Relaxed structures from a DFT study of a Ga vacancy near the interface of Si3N4 on the polar faces of Al0.25Ga0.75N

They can include metastable forms and reference structures, such as a clean host or a free molecule. Learned potentials proposed many of the starting structures, and made any amorphous part.

A periodic cell (Al20Ga54H21N146Si50, charge +2, net moment 1 μB), relaxed in r2SCAN:
291
Lattice="11.4786 0 0 -0.4415 11.4701 0 -0.3003 -0.2072 23.7841" pbc="T T T"
H 7.242 10.335 0.021
N 10.191 1.197 0.475
N 0.044 6.622 0.531
N 9.173 4.399 0.679
N 6.985 1.98 0.796
N 3.826 2.71 0.836
N 0.747 3.515 0.836
N 6.085 5.025 0.767
N 2.119 8.893 0.833
N 10.559 9.681 0.801
N 4.297 11.077 0.779
N 8.301 7.368 0.931
N 5.236 8.041 0.913
N 1.63 0.412 0.95
N 3.096 5.799 0.955
N 7.456 10.424 1.006
Ga 8.744 2.485 1.222
Al 0.399 1.674 1.347
Ga 10.161 7.854 1.281
Al 9.245 10.965 1.294
Ga 6.52 0.279 1.414
Ga 3.352 0.89 1.428
Ga 5.676 3.186 1.382
Ga 2.569 4.089 1.447
Ga 10.954 4.867 1.388
Ga 7.83 5.554 1.413
Al 4.758 6.265 1.437
Ga 1.785 7.045 1.366
Al 0.833 10.183 1.402
Ga 6.973 8.641 1.516
Ga 3.887 9.331 1.486
N 8.785 2.503 3.249
N 9.221 10.925 3.219
N 0.351 1.743 3.271
N 10.961 4.836 3.3
N 10.129 7.836 3.259
N 0.851 10.063 3.317
N 6.518 0.2 3.372
N 3.482 0.947 3.385
N 5.655 3.321 3.354
N 2.568 4.05 3.403
N 7.83 5.547 3.377
N 4.823 6.327 3.369
N 1.73 7.107 3.364
N 3.895 9.314 3.421
N 6.958 8.604 3.466
Ga 8.37 7.347 3.762
Ga 1.673 0.428 3.909
Ga 10.095 1.226 3.928
Ga 6.991 2.013 3.904
Ga 9.217 4.265 3.917
Al 6.077 5.054 3.948
Al 3.029 5.824 3.907
Ga 10.541 9.633 3.939
Ga 7.46 10.449 3.938
Ga 3.89 2.747 3.971
Ga 0.798 3.507 3.954
Ga -0.032 6.596 4.021
Al 5.205 8.07 3.989
Al 2.124 8.845 3.982
Ga 4.333 11.139 4.022
N 6.103 5.052 5.846
N 3.008 5.838 5.847
N 1.681 0.419 5.897
N 10.085 1.209 5.894
N 6.978 1.968 5.892
N 3.881 2.74 5.923
N 0.769 3.501 5.919
N 9.256 4.275 5.885
N 0.024 6.457 5.916
N 8.597 7.426 5.921
N 5.178 8.123 5.884
N 2.147 8.838 5.893
N 10.498 9.664 5.861
N 7.413 10.48 5.912
N 4.364 11.121 5.985
Al 6.524 0.244 6.522
Ga 3.432 0.948 6.548
Ga 0.383 1.706 6.542
Ga 8.76 2.459 6.499
Ga 5.639 3.235 6.522
Ga 2.552 4.045 6.503
Al 10.998 4.788 6.496
Ga 7.84 5.348 6.523
Ga 4.753 6.311 6.517
Al 1.683 7.082 6.461
N 9.569 7.731 6.536
Al 3.843 9.373 6.515
Ga 0.769 10.083 6.527
Ga 9.225 10.887 6.535
Ga 6.8 8.821 6.551
N 6.538 0.211 8.43
N 8.745 2.502 8.445
N 10.982 4.764 8.408
N 7.827 5.55 8.411
N 1.723 7.103 8.37
N 6.944 8.629 8.436
N 3.913 9.325 8.407
N 3.425 0.997 8.518
N 0.41 1.682 8.528
N 5.628 3.286 8.48
N 2.606 4.002 8.476
N 4.827 6.316 8.473
N 0.833 10.174 8.527
N 9.206 10.901 8.504
Ga 9.207 4.293 9.044
Ga 0.062 6.481 9.03
Ga 8.243 7.334 9.017
Al 5.19 8.084 9.044
Ga 10.078 1.262 9.12
Ga 6.969 1.998 9.1
Al 3.895 2.753 9.102
Ga 0.857 3.483 9.14
Al 6.081 5.022 9.063
Ga 3.029 5.796 9.093
Ga 2.151 8.855 9.131
Ga 7.426 10.434 9.121
Ga 4.306 11.134 9.07
Al 1.736 0.463 9.168
Ga 10.613 9.932 9.338
N 9.189 4.317 10.949
N 6.131 5.006 10.941
N -0.028 6.653 10.918
N 8.358 7.394 10.893
N 5.213 8.09 10.915
N 3.902 2.769 10.997
N 2.961 5.844 11.031
N 4.262 11.051 11.005
N 1.682 0.45 11.084
N 10.059 1.298 11.057
N 7.034 1.986 11.061
N 0.815 3.495 11.131
N 2.182 8.812 11.085
N 7.428 10.419 11.061
N 10.559 9.785 11.264
Ga 10.961 4.857 11.541
Ga 6.451 0.18 11.608
Al 8.777 2.582 11.591
Ga 7.857 5.616 11.595
Ga 4.779 6.273 11.571
Ga 10.104 7.914 11.607
Ga 6.975 8.61 11.575
Al 3.933 9.274 11.625
Ga 3.47 0.974 11.718
Al 0.35 1.701 11.664
Ga 5.663 3.229 11.65
Al 1.678 7.08 11.683
Ga 2.606 4.056 11.797
Ga 9.102 11.057 11.832
Ga 0.98 10.132 11.923
H 0.222 1.476 13.233
H 3.657 1.11 13.285
N 6.096 0.028 13.433
N 8.944 2.95 13.387
N 10.799 5.207 13.447
N 6.983 8.276 13.439
N 8.083 5.778 13.489
N 5.012 6.111 13.454
N 1.39 7.16 13.539
N 9.994 7.821 13.484
N 4.062 8.697 13.555
N 5.579 3.145 13.728
N 2.955 4.283 13.657
N 9.029 -0.003 13.814
N 1.58 9.836 13.822
H 6.551 3.399 13.944
H -0.012 4.538 13.877
Si 9.152 4.57 13.941
Si 8.399 7.423 14.015
H 4.262 9.627 13.963
Si -0.211 6.847 14.125
Si 5.489 7.619 14.052
Si 4.556 4.659 14.223
H 0.449 2.647 14.302
Si 2.387 8.342 14.326
H 9.33 10.978 14.381
Si 5.619 1.356 14.48
Si 6.958 11.191 14.5
Si 8.846 1.736 14.582
N 0.55 3.401 14.991
Si 2.174 3.902 15.125
Si 0.895 10.61 15.119
N 7.272 1.392 15.159
N 1.525 0.811 15.378
N 10.668 10.651 15.531
N 9.206 4.325 15.603
N 3.376 2.742 15.703
N 8.466 7.862 15.711
N 4.663 0.47 15.774
N 10.104 1.842 15.77
N 5.691 7.658 15.755
N 6.588 10.177 15.79
N 4.711 4.84 15.948
N -0.385 6.795 15.866
Si 10.623 3.463 16.033
N 2.808 8.044 16.004
Si -0.098 0.809 16.148
Si 3.024 1.183 16.147
H 9.036 5.108 16.221
N 1.95 5.259 16.243
Si 7.037 8.591 16.306
N 1.281 10.017 16.748
Si 4.541 3.348 16.847
Si 9.804 7.585 16.756
Si 4.371 7.928 16.753
Si 5.268 10.864 16.79
H 6.439 2.082 16.948
Si 0.501 5.753 17.01
Si 3.44 5.396 17.059
Si -0.371 10.195 17.156
N 4.241 9.575 17.384
N 11.078 4.211 17.471
Si 2.506 9.165 17.46
N 5.698 2.371 17.591
H 6.809 6.04 17.692
N 2.594 1.353 17.791
N 10.294 8.915 17.796
N -0.146 0.313 17.864
N 9.396 6.429 17.94
N 6.851 0.119 18.037
N 4.053 6.703 17.954
N 7.081 8.766 18.014
N 3.488 4.005 18.055
H 2.041 0.614 18.198
N 0.603 6.749 18.442
H 8.737 2.139 18.523
Si 7.925 5.987 18.65
Si 7.37 10.359 18.745
Si 2.668 2.732 18.797
Si 10.061 3.883 18.913
Si 5.913 1.275 19.02
N 9.644 2.203 18.978
N 8.354 4.424 19.199
Si 10.565 6.51 19.228
N 2.106 8.848 19.192
Si 10.358 0.681 19.279
N 8.977 10.668 19.365
Si 10.107 9.293 19.503
Si 6.498 8.12 19.578
Si 4.271 6.275 19.681
N 4.978 -0.069 19.817
N 1.294 3.023 19.824
Si 1.604 7.266 19.795
N 10.93 4.977 19.936
N 3.81 2.3 19.982
N 5.422 4.901 20.026
N 2.562 5.856 20.128
N 7.495 6.855 20.104
N 4.89 7.921 20.13
N 6.4 2.473 20.241
N 9.895 7.767 20.175
N 6.639 9.747 20.181
Si 7.107 4.043 20.295
N 2.14 0.315 20.364
Si 1.714 10.06 20.439
Si 1.127 4.65 20.468
N -0.031 9.883 20.458
Si 4.892 3.367 20.616
Si 3.771 0.738 20.652
Si 4.778 9.729 20.663
Si 1.125 1.591 20.908
N 10.984 0.932 20.998
H -0.39 10.698 20.973
Si 8.689 7.366 21.325
N 0.704 7.366 21.414
H 0.162 8.23 21.374
N 3.134 9.871 21.537
Si 7.258 10.082 21.779
N 8.365 0.273 22.016
N 7.343 4.322 22.038
N 0.777 4.823 22.184
N 9.545 6.025 22.221
N 8.196 8.73 22.195
H 7.554 0.828 22.314
N 4.068 0.938 22.334
N 4.503 3.645 22.274
N 5.528 10.139 22.273
Si 9.803 1.252 22.362
N 1.663 2.288 22.398
N 10.103 3.031 22.378
H 5.463 6.147 22.402
Si -0.161 6.235 22.488
Si 8.956 4.4 22.68
Si 5.758 4.752 22.787
Si 4.043 10.823 22.808
Si 3.416 2.409 22.894
Si 0.367 3.344 22.892
H 1.896 8.668 23.595
H 10.213 9.462 23.559
H 7.938 7.332 23.701
H 4.967 7.898 23.675

A periodic cell (Al20Ga54H21N146Si50, charge +2, net moment 1 μB), relaxed in r2SCAN:
291
Lattice="11.4786 0 0 -0.4415 11.4701 0 -0.3003 -0.2072 23.7841" pbc="T T T"
H 7.338 10.245 0.049
N 10.212 1.2 0.483
N 0.056 6.637 0.554
N 9.183 4.408 0.688
N 7.007 1.974 0.799
N 3.847 2.717 0.837
N 0.766 3.526 0.837
N 6.117 5.031 0.78
N 2.148 8.904 0.846
N 10.584 9.681 0.837
N 4.322 11.078 0.782
N 5.284 8.048 0.941
N 1.656 0.417 0.97
N 3.128 5.808 0.955
N 8.345 7.376 0.967
N 7.495 10.404 1.035
Ga 8.762 2.494 1.226
Al 0.42 1.684 1.342
Al 9.274 10.971 1.313
Ga 6.556 0.264 1.406
Ga 3.386 0.896 1.428
Ga 5.704 3.189 1.384
Ga 2.593 4.098 1.443
Ga 10.965 4.871 1.384
Al 4.791 6.271 1.446
Ga 1.815 7.05 1.353
Ga 10.179 7.866 1.358
Al 0.857 10.189 1.41
Ga 7.859 5.575 1.459
Ga 3.927 9.331 1.495
Ga 7.023 8.621 1.594
N 0.373 1.758 3.264
N 8.804 2.512 3.251
N 10.973 4.844 3.297
N 0.871 10.084 3.342
N 9.251 10.938 3.252
N 6.554 0.19 3.372
N 3.518 0.954 3.383
N 5.684 3.323 3.354
N 2.592 4.057 3.398
N 7.859 5.571 3.412
N 4.849 6.33 3.376
N 1.761 7.117 3.357
N 10.152 7.878 3.367
N 3.92 9.314 3.431
N 7.001 8.589 3.525
Ga 1.708 0.462 3.894
Ga 10.118 1.254 3.93
Ga 7.011 2.006 3.907
Ga 0.821 3.52 3.942
Ga 9.223 4.275 3.935
Al 3.062 5.828 3.9
Ga 3.92 2.757 3.969
Al 6.104 5.057 3.962
Ga 0.003 6.598 3.974
Ga 8.415 7.346 4.013
Al 5.237 8.069 4.018
Al 2.152 8.853 3.98
Ga 10.575 9.69 3.986
Ga 7.482 10.435 3.972
Ga 4.367 11.141 4.024
N 3.023 5.84 5.839
N 1.707 0.446 5.88
N 10.117 1.209 5.89
N 6.992 1.941 5.891
N 3.898 2.74 5.918
N 0.794 3.503 5.904
N 9.251 4.264 5.898
N 6.107 5.035 5.853
N 0.135 6.358 5.868
N 5.202 8.123 5.906
N 2.127 8.863 5.89
N 7.497 10.435 5.938
N 4.397 11.116 5.983
N 8.464 7.355 6.073
Al 6.577 0.204 6.529
Ga 3.471 0.95 6.544
Ga 0.404 1.718 6.541
Ga 8.761 2.45 6.499
Ga 5.662 3.229 6.523
Ga 2.575 4.044 6.503
Al 10.984 4.716 6.507
Ga 7.846 5.422 6.528
Ga 4.778 6.308 6.521
Al 1.752 7.097 6.473
Ga 6.936 8.695 6.548
Al 3.876 9.374 6.516
Ga 0.747 10.146 6.488
Ga 9.348 10.847 6.473
N 9.7 7.507 6.7
N 9.789 7.524 7.959
N 6.542 0.198 8.431
N 8.737 2.479 8.441
N 10.964 4.75 8.399
N 7.757 5.469 8.434
N 1.706 7.108 8.356
N 3.884 9.329 8.403
N 3.426 0.99 8.508
N 0.408 1.684 8.518
N 5.606 3.254 8.48
N 2.595 3.998 8.47
N 4.802 6.306 8.478
N 6.88 8.637 8.463
N 0.813 10.182 8.492
N 9.223 10.866 8.461
Ga -0.024 6.54 8.925
Ga 9.176 4.278 9.037
Ga 8.118 7.279 8.999
Al 5.158 8.086 9.04
Ga 10.069 1.257 9.098
Ga 6.958 1.984 9.099
Al 3.881 2.745 9.101
Ga 0.841 3.497 9.136
Al 6.041 4.988 9.068
Ga 3 5.798 9.089
Ga 2.134 8.857 9.115
Ga 7.421 10.407 9.103
Ga 4.308 11.127 9.067
Al 1.741 0.476 9.153
Ga 10.635 10.027 9.376
N -0.068 6.679 10.842
N 9.172 4.314 10.943
N 6.097 4.998 10.949
N 8.331 7.386 10.867
N 5.186 8.085 10.914
N 10.047 1.289 11.039
N 3.882 2.765 10.995
N 2.929 5.847 11.026
N 4.251 11.049 11.001
N 1.664 0.446 11.064
N 7.022 1.983 11.06
N 0.796 3.501 11.122
N 2.159 8.821 11.068
N 7.423 10.416 11.051
N 10.544 9.786 11.262
Ga 10.943 4.881 11.5
Ga 6.443 0.175 11.602
Al 0.335 1.705 11.649
Al 8.766 2.581 11.582
Ga 7.833 5.615 11.583
Ga 4.751 6.273 11.569
Al 1.636 7.086 11.646
Ga 10.069 7.905 11.584
Ga 6.959 8.6 11.559
Al 3.915 9.272 11.617
Ga 3.455 0.97 11.713
Ga 5.645 3.222 11.65
Ga 2.587 4.059 11.794
Ga 9.08 11.06 11.836
Ga 0.97 10.134 11.926
H 0.216 1.47 13.219
H 3.613 1.095 13.279
N 6.09 0.038 13.431
N 8.942 2.949 13.377
N 10.789 5.218 13.418
N 6.968 8.28 13.43
N 8.069 5.777 13.479
N 4.993 6.117 13.453
N 1.369 7.17 13.513
N 9.974 7.825 13.465
N 4.045 8.703 13.548
N 5.569 3.145 13.73
N 2.946 4.285 13.653
N 9.024 -0.001 13.811
H -0.017 4.55 13.84
N 1.566 9.842 13.818
H 6.542 3.403 13.938
Si 9.146 4.574 13.922
Si 8.381 7.423 14.004
Si 5.476 7.626 14.044
H 4.243 9.633 13.956
Si -0.228 6.854 14.108
Si 4.546 4.665 14.221
H 0.441 2.657 14.294
Si 2.372 8.343 14.314
H 9.325 10.981 14.379
Si 5.622 1.364 14.483
Si 6.952 11.195 14.496
Si 8.843 1.741 14.578
N 0.542 3.412 14.981
Si 2.166 3.909 15.121
Si 0.888 10.619 15.117
N 7.272 1.397 15.159
N 1.521 0.82 15.379
N 10.661 10.662 15.529
N 9.204 4.336 15.586
N 3.367 2.751 15.706
N 5.682 7.666 15.749
N 8.457 7.866 15.703
N 4.66 0.481 15.773
N 10.1 1.852 15.768
N 6.582 10.183 15.787
N 4.704 4.847 15.947
N -0.393 6.805 15.854
Si 10.617 3.475 16.023
N 2.798 8.05 15.994
Si -0.103 0.82 16.148
Si 3.02 1.192 16.148
H 9.024 5.118 16.201
N 1.944 5.266 16.239
Si 7.029 8.596 16.301
Si 9.796 7.593 16.748
Si 4.361 7.935 16.745
N 1.273 10.024 16.745
Si 4.535 3.357 16.847
Si 5.263 10.871 16.787
H 6.434 2.091 16.946
Si 0.494 5.765 17.002
Si 3.433 5.404 17.057
Si -0.378 10.205 17.153
N 4.233 9.582 17.377
N 11.071 4.222 17.464
Si 2.499 9.172 17.455
N 5.694 2.38 17.59
H 6.804 6.053 17.698
N 2.596 1.361 17.796
N 10.286 8.924 17.792
N -0.148 0.322 17.863
N 9.393 6.44 17.937
N 6.848 0.126 18.034
N 4.045 6.713 17.951
N 7.079 8.773 18.01
N 3.484 4.015 18.056
H 2.046 0.62 18.203
N 0.6 6.76 18.437
H 8.739 2.148 18.522
Si 7.924 5.998 18.652
Si 7.37 10.367 18.741
Si 2.668 2.742 18.801
Si 10.061 3.894 18.909
Si 5.915 1.284 19.018
N 9.644 2.214 18.981
N 8.354 4.435 19.197
Si 10.562 6.521 19.224
N 2.104 8.857 19.19
Si 10.358 0.691 19.279
N 8.976 10.679 19.365
Si 10.106 9.303 19.5
Si 6.499 8.129 19.577
Si 4.27 6.286 19.677
N 4.979 -0.057 19.817
N 1.291 3.034 19.827
Si 1.601 7.276 19.793
N 10.928 4.988 19.934
N 3.805 2.315 19.994
N 5.422 4.913 20.026
N 2.559 5.867 20.128
N 7.497 6.867 20.108
N 4.89 7.93 20.126
N 6.4 2.484 20.238
N 9.895 7.777 20.175
N 6.642 9.757 20.18
Si 7.111 4.052 20.295
N 2.142 0.325 20.369
Si 1.716 10.07 20.438
Si 1.124 4.663 20.469
N -0.03 9.894 20.453
Si 4.895 3.38 20.619
Si 3.774 0.749 20.656
Si 4.781 9.737 20.662
Si 1.128 1.602 20.91
N 10.987 0.942 21.001
H -0.39 10.707 20.97
Si 8.692 7.38 21.331
N 0.704 7.379 21.419
H 0.161 8.243 21.375
N 3.137 9.88 21.536
Si 7.259 10.097 21.78
N 8.369 0.285 22.026
N 7.354 4.328 22.039
N 0.776 4.838 22.188
N 9.549 6.039 22.231
N 8.204 8.748 22.201
H 7.562 0.838 22.338
N 4.074 0.944 22.339
N 4.519 3.654 22.282
N 5.533 10.145 22.271
Si 9.81 1.26 22.364
N 1.671 2.299 22.401
N 10.111 3.04 22.388
H 5.476 6.154 22.414
Si -0.16 6.252 22.497
Si 8.962 4.412 22.688
Si 5.777 4.76 22.799
Si 4.053 10.827 22.808
Si 3.43 2.418 22.895
Si 0.376 3.356 22.894
H 1.922 8.693 23.607
H 10.223 9.436 23.596
H 7.994 7.343 23.739
H 5.042 7.917 23.705

A periodic cell (Al20Ga54H21N146Si50, charge +2, net moment 1 μB), relaxed in r2SCAN:
291
Lattice="11.4786 0 0 -0.4415 11.4701 0 -0.3003 -0.2072 23.7841" pbc="T T T"
H 7.216 10.354 0.014
N 10.187 1.202 0.476
N 0.047 6.62 0.52
N 9.17 4.409 0.683
N 6.98 1.991 0.803
N 3.826 2.709 0.84
N 0.747 3.514 0.835
N 6.089 5.031 0.774
N 2.106 8.898 0.849
N 10.546 9.681 0.803
N 4.29 11.079 0.78
N 8.285 7.373 0.901
N 5.224 8.045 0.905
N 1.621 0.404 0.984
N 3.097 5.798 0.954
N 7.444 10.434 0.997
Ga 8.738 2.5 1.224
Ga 10.14 7.837 1.247
Al 9.228 10.972 1.277
Ga 6.511 0.289 1.413
Ga 3.349 0.892 1.435
Al 0.391 1.678 1.35
Ga 5.675 3.2 1.394
Ga 2.569 4.09 1.449
Ga 10.953 4.867 1.386
Ga 7.833 5.575 1.435
Al 4.758 6.268 1.439
Ga 1.784 7.041 1.363
Al 0.814 10.175 1.414
Ga 6.968 8.641 1.505
Ga 3.883 9.332 1.488
N 10.122 7.802 3.213
N 9.201 10.926 3.22
N 0.341 1.745 3.275
N 8.781 2.514 3.255
N 10.966 4.831 3.295
N 6.499 0.218 3.369
N 3.461 0.949 3.397
N 5.655 3.339 3.368
N 2.568 4.05 3.405
N 7.841 5.579 3.389
N 4.827 6.333 3.369
N 1.735 7.104 3.358
N 6.941 8.623 3.436
N 3.875 9.32 3.425
N 0.8 10.05 3.36
Ga 10.47 9.582 3.838
Ga 1.65 0.426 3.906
Ga 10.084 1.234 3.918
Ga 6.985 2.025 3.91
Ga 9.216 4.287 3.926
Al 3.04 5.824 3.905
Ga 8.371 7.393 3.871
Ga 7.423 10.452 3.929
Ga 3.892 2.753 3.979
Ga 0.798 3.51 3.957
Al 6.097 5.077 3.966
Ga -0.026 6.586 4.011
Al 5.206 8.079 3.986
Al 2.114 8.834 3.984
Ga 4.319 11.144 4.023
N 3.038 5.832 5.845
N 1.623 0.362 5.902
N 10.088 1.18 5.889
N 6.981 1.973 5.893
N 3.894 2.736 5.93
N 0.778 3.489 5.921
N 9.273 4.3 5.889
N 6.177 5.098 5.862
N 0.055 6.46 5.902
N 8.601 7.609 5.876
N 5.208 8.135 5.881
N 2.142 8.827 5.897
N 10.252 9.314 5.891
N 7.378 10.493 5.902
N 4.345 11.125 5.982
N 9.733 8.165 6.438
Al 6.502 0.25 6.523
Ga 3.417 0.941 6.548
Ga 8.752 2.5 6.495
Ga 5.676 3.28 6.516
Ga 2.567 4.043 6.504
Al 11.013 4.801 6.491
Ga 7.961 5.58 6.485
Ga 4.789 6.32 6.508
Al 1.707 7.054 6.461
Ga 6.922 8.739 6.499
Al 3.873 9.367 6.514
Ga 0.377 1.705 6.554
Ga 0.79 10.036 6.569
Ga 9.114 10.936 6.563
N 6.532 0.223 8.428
N 8.756 2.509 8.439
N 10.996 4.778 8.404
N 7.863 5.59 8.406
N 1.738 7.099 8.368
N 6.953 8.642 8.425
N 3.913 9.33 8.404
N 3.411 0.995 8.513
N 0.409 1.686 8.528
N 5.639 3.299 8.475
N 2.613 4.005 8.474
N 4.84 6.325 8.467
N 0.809 10.154 8.526
N 9.205 10.899 8.495
Ga 9.214 4.311 9.029
Al 6.11 5.04 9.041
Ga 0.065 6.502 9.028
Ga 8.243 7.364 9.036
Al 5.205 8.095 9.031
Ga 10.081 1.263 9.121
Ga 6.975 2.01 9.093
Al 3.903 2.757 9.092
Ga 0.863 3.493 9.138
Ga 3.046 5.798 9.09
Ga 2.161 8.845 9.133
Ga 7.408 10.432 9.115
Ga 4.302 11.138 9.069
Al 1.721 0.457 9.169
Ga 10.577 9.845 9.326
N 9.197 4.321 10.941
N 6.143 5.013 10.928
N -0.02 6.655 10.921
N 8.364 7.403 10.909
N 5.221 8.098 10.907
N 3.909 2.769 10.989
N 2.971 5.846 11.029
N 4.264 11.055 11.002
N 1.683 0.447 11.078
N 10.062 1.299 11.053
N 7.04 1.992 11.054
N 0.822 3.495 11.128
N 2.186 8.813 11.083
N 7.431 10.426 11.055
N 10.558 9.785 11.264
Ga 10.967 4.859 11.536
Ga 6.455 0.188 11.603
Al 8.782 2.588 11.584
Ga 5.67 3.237 11.638
Ga 7.866 5.619 11.591
Ga 4.792 6.278 11.561
Ga 10.112 7.914 11.614
Ga 6.979 8.617 11.579
Al 3.939 9.277 11.621
Ga 3.472 0.977 11.713
Al 0.353 1.702 11.66
Al 1.686 7.078 11.683
Ga 2.614 4.058 11.792
Ga 9.107 11.059 11.828
Ga 0.978 10.132 11.919
H 0.227 1.474 13.229
H 3.648 1.112 13.28
N 6.1 0.033 13.429
N 8.95 2.953 13.382
N 10.804 5.208 13.444
N 5.019 6.113 13.448
N 6.987 8.281 13.442
N 8.088 5.779 13.487
N 1.397 7.16 13.539
N 10 7.822 13.491
N 4.066 8.699 13.552
N 5.584 3.149 13.722
N 2.961 4.285 13.653
N 9.033 -0.001 13.809
N 1.583 9.837 13.819
H 6.557 3.403 13.936
H -0.007 4.539 13.873
Si 9.158 4.572 13.938
Si 8.403 7.424 14.015
Si 5.494 7.621 14.049
H 4.267 9.629 13.96
Si -0.205 6.846 14.125
Si 4.562 4.662 14.218
H 0.455 2.647 14.301
Si 2.392 8.345 14.324
H 9.333 10.98 14.377
Si 5.626 1.361 14.477
Si 6.962 11.194 14.496
Si 8.851 1.738 14.577
N 0.557 3.401 14.99
Si 2.18 3.904 15.121
Si 0.899 10.611 15.116
N 7.278 1.395 15.156
N 1.53 0.813 15.376
N 10.672 10.653 15.528
N 9.211 4.326 15.6
N 3.382 2.744 15.7
N 8.47 7.863 15.712
N 4.669 0.473 15.771
N 10.109 1.844 15.766
N 5.694 7.661 15.753
N 6.592 10.18 15.788
N 4.716 4.843 15.944
N -0.38 6.794 15.866
Si 10.629 3.464 16.03
N 2.813 8.047 16.002
Si -0.094 0.811 16.145
Si 3.03 1.185 16.144
H 9.04 5.109 16.218
N 1.955 5.26 16.24
Si 7.041 8.593 16.303
N 1.284 10.018 16.745
Si 4.546 3.351 16.844
Si 9.809 7.585 16.755
Si 4.375 7.931 16.752
Si 5.272 10.868 16.788
H 6.444 2.084 16.947
Si 0.506 5.753 17.008
Si 3.445 5.399 17.056
Si -0.368 10.197 17.152
N 4.245 9.579 17.383
N 11.083 4.212 17.469
Si 2.51 9.168 17.458
N 5.703 2.375 17.59
H 6.813 6.043 17.691
N 2.6 1.355 17.789
N 10.298 8.916 17.794
N -0.142 0.315 17.862
N 9.401 6.43 17.939
N 6.854 0.123 18.036
N 4.058 6.705 17.953
N 7.084 8.769 18.012
N 3.494 4.007 18.052
H 2.044 0.616 18.193
N 0.609 6.75 18.439
H 8.741 2.141 18.516
Si 7.929 5.99 18.649
Si 7.373 10.361 18.742
Si 2.674 2.734 18.795
Si 10.065 3.885 18.911
Si 5.917 1.278 19.019
N 9.646 2.205 18.976
N 8.358 4.427 19.2
Si 10.57 6.511 19.225
N 2.109 8.85 19.19
Si 10.361 0.683 19.276
N 8.98 10.67 19.362
Si 10.111 9.295 19.5
Si 6.501 8.123 19.576
Si 4.275 6.277 19.679
N 4.981 -0.065 19.818
N 1.299 3.024 19.823
Si 1.609 7.267 19.792
N 10.934 4.978 19.933
N 3.813 2.304 19.984
N 5.425 4.904 20.027
N 2.566 5.857 20.126
N 7.499 6.86 20.102
N 4.893 7.923 20.129
N 6.403 2.476 20.242
N 9.901 7.768 20.171
N 6.641 9.751 20.179
Si 7.11 4.047 20.296
N 2.143 0.317 20.363
Si 1.717 10.062 20.437
Si 1.132 4.651 20.465
N -0.027 9.886 20.457
Si 4.896 3.37 20.619
Si 3.774 0.742 20.652
Si 4.782 9.732 20.662
Si 1.128 1.593 20.906
N 10.986 0.936 20.997
H -0.388 10.699 20.972
Si 8.695 7.372 21.321
N 0.709 7.366 21.411
H 0.166 8.23 21.372
N 3.136 9.873 21.536
Si 7.262 10.088 21.776
N 8.366 0.28 22.012
N 7.345 4.325 22.039
N 0.782 4.821 22.18
N 9.548 6.028 22.217
N 8.209 8.741 22.186
H 7.552 0.837 22.297
N 4.07 0.94 22.335
N 4.506 3.647 22.278
N 5.531 10.143 22.273
Si 9.802 1.26 22.357
N 1.664 2.284 22.401
N 10.102 3.037 22.381
H 5.466 6.149 22.405
Si -0.157 6.233 22.481
Si 8.955 4.407 22.684
Si 5.762 4.755 22.794
Si 4.044 10.824 22.807
Si 3.42 2.41 22.897
Si 0.369 3.345 22.891
H 1.876 8.686 23.609
H 10.21 9.474 23.561
H 7.909 7.321 23.672
H 4.943 7.898 23.667
